Cu2Au (Immm) was studied in EAM (force field), where its mean atomic volume equals 13.7 Å³/atom.
Within rVV10, Cu2SnBr6 (R-3) (P = 4 GPa) is found to have a mean atomic volume of 24.5 Å³/atom.
Within DFT-r2SCAN, V4Pt (C2/m) is found to have a ⟨dNN⟩ (Pt site, 14-fold coordination) of 2.796 angstrom.
CdAs2 (I4122) was studied in DFT-PBEsol, where its arithmetic mean of the Voigt and Reuss shear moduli equals 20.26 GPa, its E_VRH equals 52.89 GPa, its C11 equals 51.02 GPa, its C12 equals 38.88 GPa, its C13 equals 36.97 GPa and its C33 equals 91.68 GPa.
Within r²SCAN+SOC, PtAu2Cu4 (I4/mmm) is found to have a formation energy of -0.03 eV/atom.
Within MGGAC, AlTlBiAsTe4 (P2/m) is found to have an average DOS within approximately ±0.4 eV of the Fermi level of 0.315 states/eV per atom.
Within mBEEF, CaCu3Si (I4mm) is found to have an average DOS within approximately ±0.2 eV of the Fermi level of 0.401 states/eV per atom.
Within PET-MAD-S 1.6 (machine-learned potential), BeCdO2 (I-42d) (P = 4.5 GPa) is found to have a mean atomic volume of 10.0 Å³/atom.
HfZrO4 (I-4m2) (-0.75% biaxial strain in the (001) plane) was studied in DFT-r2SCAN, where its lowest ω_opt(Γ) (< 0 if imaginary) equals 129.7 cm^-1, its κl,avg (300 K) equals 13.44 W/m·K, its in-plane (⊥ c) lattice thermal conductivity at 300 K equals 16.75 W/m·K, its κL,c(300 K) equals 6.825 W/m·K and its average κL at 300 K (isotopically pure) equals 13.53 W/m·K.
Na2TlBiI6 (R3) was studied in DFT-r2SCAN, where its static dielectric constant κ equals 12.6.
Within MS1, SrZn2 (I41/amd) is found to have an average DOS within approximately ±0.2 eV of the Fermi level of 0.704 states/eV per atom.
Within DFT (LDA), InAl3P4 (P3m1) is found to have a calculated E_gap of 1.39 eV.
Within r²SCAN+rVV10, MgCdPb2P4 (I-4) is found to have a directional harmonic mean hole mass ⟨1/mh*⟩⁻¹ of 0.102 m_e.
Within DFT-HSE06, Ge7S2Se2Te3 (R-3m) is found to have a calculated min. direct gap of 0.485 eV.
Ti3AuZn2 (P4mm) was studied in PET-OMat-S (machine-learned potential), where its arithmetic mean of the Voigt and Reuss shear moduli equals 38.34 GPa, its E_VRH equals 103.6 GPa, its C11 equals 127.5 GPa, its C12 equals 112.8 GPa, its C13 equals 105.1 GPa and its C33 equals 141.2 GPa.
CaSr5As4 (P-3m1) was studied in DFT-PBEsol, where its electron effective mass equals 0.42 m_e.
Within MACE-MPA-0 (machine-learned potential), La3Zn2 (I4/mmm) is found to have a formation energy of -0.26 eV/atom.
Cs2ZnF5 (P4/mmm) (+1% biaxial strain in the (001) plane) was studied in DFT-r2SCAN, where its lowest ω_opt(Γ) (< 0 if imaginary) equals 56.06 cm^-1.
Sb2SSeTe (P21/m) was studied in PET-OMat-S+D3(BJ) (machine-learned potential), where its formation energy equals -0.25 eV/atom.
Within DFT-r2SCAN, GaAl3Sb3As (Pmm2) (+1.5% biaxial strain in the (100) plane, other dimensions held) is found to have an energy relative to the unstrained structure of 5.469 meV per atom and an average in-plane stress (σxx + σyy)/2 (tensile > 0) of 2.046 GPa.
MgBiS2Br (C2/m) was studied in PET-MAD-S 1.6 (machine-learned potential), where its B0 equals 37 GPa.
La2BiAs (R-3m) was studied in DFT-HSE06, where its calculated E_gap equals 0.00 eV.
Within DFT-PBEsol, Zr2AgAl (P4/mmm) (remark: without LO-TO splitting) is found to have a highest-frequency Γ mode without LO–TO splitting of 302 cm^-1.
NbAl (P21/m) was studied in DFT-PBEsol, where its transverse acoustic velocity vT in polycrystalline form equals 3.227 km/s and its elastic-constant Debye temperature TD equals 423.1 K.
Ta (Im-3m) was studied in SCAN, where its average DOS within approximately ±0.4 eV of the Fermi level equals 1.289 states/eV per atom.
Ca3SeC3 (P-6m2) (uniaxially strained by -2.25% along [0001], zero transverse strain) was studied in DFT-PBEsol (remark: without LO-TO splitting), where its highest-frequency Γ mode without LO–TO splitting equals 1739 cm^-1.
YSc2InN4 (P4mm) was studied in PET-OMAD-S+D3(BJ) (machine-learned potential), where its C44 equals 118.1 GPa, its Poisson's ratio (Hill) equals 0.227, its longitudinal wave velocity of the polycrystalline aggregate equals 7.767 km/s, its transverse acoustic velocity vT in polycrystalline form equals 4.617 km/s and its elastic-constant Debye temperature TD equals 663.6 K.
InGaS3 (Cmc21) was studied in HSE06+D3(BJ), where its mean atomic volume equals 21.5 Å³/atom.
Ca2YS3 (P-3m1) was studied in DFT-r2SCAN, where its average DOS within approximately ±0.2 eV of the Fermi level equals 0.220 states/eV per atom, its intraband plasma frequency ωp (isotropic average) equals 3.426 eV, its bare in-plane plasma frequency ωp,ab equals 4.042 eV, its c-axis Drude plasma frequency equals 1.591 eV, its orientationally averaged ρλ figure of merit equals 28.62 10⁻¹⁶ Ω m² and its in-plane ρ0 × λ (⊥ c) equals 20.62 10⁻¹⁶ Ω m².
Within HSE12s, Ca2Cu3 (Immm) is found to have an average DOS within approximately ±0.2 eV of the Fermi level of 0.401 states/eV per atom.
Within DFT-HSE06, Ti4NbCo (P4/mmm) is found to have a C13 of 109.1 GPa, a C33 of 179.6 GPa, a C44 of 71.00 GPa, a max. atomic spin moment ms of 1.680 Bohr magnetons, a Poisson's ratio (Hill) of 0.314 and a longitudinal wave velocity of the polycrystalline aggregate of 6.022 km/s.
ZrTiBr8 (P2) (using the HfZrBr8 cell parameters) was studied in r²SCAN+D3(BJ), where its calculated min. direct gap equals 2.156 eV.